[PBEsol] GeAs3 (Im-3m) (remark: doubtful: the cell and its end members may not have kept one structure): mixing energy relative to Ge and As in the Pm-3m structure = -40.63 meV atom⁻¹